Calculated properties

We ran r2SCAN+U on Li$_{16}$Hf$_8$WMo$_7$O$_{48}$ in P1, No. 1 and found that its formation energy is -2.7 eV per atom. When InAlO$_3$ in Pnma, No. 62 is calculated with hybrid DFT (HSE06), the theoretical least direct gap is 4.38 eV and the theoretical band gap with spin-orbit coupling is 4.37 eV. When the (100) surface of Bi2MnTiO6 in P1 is calculated with r2SCAN+U (remark: may be polar), the surface energy is 0.8 J/m². We ran DFT (r2SCAN) on Ti2SnO5 in Cmcm (remark: without LO-TO splitting) and found that its highest zone-center phonon is 657 cm⁻¹. We ran hybrid DFT (HSE06) on SrCeCu$_2$O$_4$ in C2/m, No. 12 (temperature: 300, grain: 50) and found that its lattice thermal conductivity in its best direction at 300 K by the Boltzmann equation in HSE06 is 16.39 W/(m K), its mean lattice thermal conductivity with one isotope of each element at 300 K by the Boltzmann equation in HSE06 is 11.78 W/(m K), its share of the heat-carrying phonons' scattering that is by four-phonon collisions at 300 K by the Boltzmann equation in HSE06 is 7.7 %, its free path beyond which half of the heat is carried at 300 K by the Boltzmann equation in HSE06 is 106.6 nm, its lattice thermal conductivity along a at 300 K by the Boltzmann equation in HSE06 is 16.12 W/(m K) and its lattice thermal conductivity along b at 300 K by the Boltzmann equation in HSE06 is 10.18 W/(m K). When Hf$_2$IrAl$_3$(11$\bar{2}$0) surface in P6$_3$/mmc, No. 194 is calculated with DFT (r2SCAN), the work function is 4.1 eV. When Cs$_3$RbPb$_2$Ge$_2$ in C2, No. 5 is calculated with G0W0 with spin-orbit coupling, the theoretical band gap is 1.5 eV. When Cd(IO$_3$)$_2$ in P2$_1$, No. 4 is calculated with r2SCAN+rVV10, the formation energy is -0.6 eV per atom. We ran DFT (r2SCAN) on ScCuAl$_4$ in P4/mmm, No. 123 and found that its resistivity at 300 K of a square wire 8 nm wide in r2SCAN is 23.9 μΩ cm. We ran r2SCAN+rVV10 on Bi$_2$S$_5$ in Ama2, No. 40 and found that its magnetic moment is 0.0 μB per atom. When Cu$_4$TiSe$_4$ in R3m, No. 160 (temperature: 300, bands: hse06, carriers: electrons, doping: 19) is calculated with AMSET without the carriers' screening of phonons (r2SCAN's bands fitted to HSE06's, with spin-orbit coupling), the mobility of electrons at 300 K by AMSET is 377 cm²/(V s), the mobility of electrons at 300 K by AMSET along the second-best axis is 308 cm²/(V s), the share of polar phonons in the pure crystal's scattering of electrons at 300 K is 96 %, the rate at which polar phonons scatter electrons in the pure crystal at 300 K is 16.1 per ps, the mobility with 10¹⁹ electrons per cm³ at 300 K by AMSET is 200 cm²/(V s) and the conductivity with 10¹⁹ electrons per cm³ at 300 K by AMSET is 320 S/cm. We ran DFT (r2SCAN) on the (221) surface of La3AlTe6 in Cmc21 and found that its surface energy is 0.4 J/m².